Calculated properties

- Cu3Au-type PdAu3: DFT (r2SCAN) atomic volume 16.8 A^3/atom